{"compound": "silicon dangling bond with two Si neighbors and one O neighbor, near the interface between Si(001) and SiO2", "system": "1.3 Å into the Si from interface 1", "method": "HSE", "remark": "one site in one model; this method failed its lab check", "transition level above valence band of Si (+1/0) [eV]": 0.28, "transition level below conduction band of Si (+1/0) [eV]": 0.85, "transition level above valence band of amorphous SiO2 (+1/0) [eV]": 3.88, "transition level below conduction band of amorphous SiO2 (+1/0) [eV]": 3.59}